{"formula": "LuInO₃", "sg": "No. 148", "xc": "r2SCAN", "mass per unit volume [g cm⁻³]": 8.45, "decomposition energy ΔE_d (compound minus competing phases) [meV per atom]": 46, "cohesive energy of the solid [eV per atom]": 5.82, "measured": "LuInO3 (P63cm): density = 8.3 g/cm³"}
{"formula": "Ba₂AuI₂", "sg": "No. 166", "xc": "rev-vdW-DF2", "mass per unit volume [g cm⁻³]": 5.37, "decomposition energy ΔE_d (compound minus competing phases) [meV per atom]": 180, "N(E_F) [per eV per atom]": 0.70}
{"formula": "Rb₂Mo₂O₇ (rubidium dimolybdate)", "sg": "No. 15", "xc": "r2SCAN", "mass per unit volume [g cm⁻³]": 3.68, "decomposition energy ΔE_d (compound minus competing phases) [meV per atom]": 20, "cohesive energy of the solid [eV per atom]": 5.19}
{"formula": "Ca2AcMg4Ge4", "sg": "Immm", "xc": "r2SCAN", "mass per unit volume [g cm⁻³]": 4.49, "cohesive energy of the solid [eV per atom]": 3.34, "N(E_F) [per eV per atom]": 0.231}
{"formula": "chalcopyrite lithium indium telluride", "xc": "r2SCAN+rVV10", "mass per unit volume [g cm⁻³]": 4.79, "decomposition energy ΔE_d (compound minus competing phases) [meV per atom]": -31, "cohesive energy of the solid [eV per atom]": 3.07, "measured": "density = 4.87 g/cm³ (tetragonal)"}
{"formula": "La₂CeNiO₆", "sg": "No. 123", "xc": "r2SCAN+U", "mass per unit volume [g cm⁻³]": 6.71, "decomposition energy ΔE_d (compound minus competing phases) [meV per atom]": 78}
{"formula": "RaAcGaO₄", "sg": "No. 107", "xc": "r2SCAN", "mass per unit volume [g cm⁻³]": 9.12, "decomposition energy ΔE_d (compound minus competing phases) [meV per atom]": 70, "cohesive energy of the solid [eV per atom]": 5.56}
{"formula": "La2NiCu", "sg": "Fm-3m", "xc": "r2SCAN", "mass per unit volume [g cm⁻³]": 7.18, "decomposition energy ΔE_d (compound minus competing phases) [meV per atom]": 82, "cohesive energy of the solid [eV per atom]": 4.24, "N(E_F) [per eV per atom]": 0.88}
{"formula": "Mg₂BiI", "sg": "No. 122", "xc": "r2SCAN", "mass per unit volume [g cm⁻³]": 4.26, "decomposition energy ΔE_d (compound minus competing phases) [meV per atom]": 136, "cohesive energy of the solid [eV per atom]": 2.27}
{"formula": "CaYbNi₄", "sg": "No. 216", "xc": "r2SCAN+rVV10", "mass per unit volume [g cm⁻³]": 8.48, "decomposition energy ΔE_d (compound minus competing phases) [meV per atom]": 12, "cohesive energy of the solid [eV per atom]": 4.23, "N(E_F) [per eV per atom]": 1.10}
{"formula": "Ta₃Mo₂C₄", "sg": "No. 166", "xc": "r2SCAN+rVV10", "mass per unit volume [g cm⁻³]": 12.56, "decomposition energy ΔE_d (compound minus competing phases) [meV per atom]": 17, "cohesive energy of the solid [eV per atom]": 8.05, "N(E_F) [per eV per atom]": 0.37}
{"formula": "ZnTaAsO₆", "sg": "No. 149", "xc": "r2SCAN", "mass per unit volume [g cm⁻³]": 7.10, "decomposition energy ΔE_d (compound minus competing phases) [meV per atom]": 131, "cohesive energy of the solid [eV per atom]": 5.25}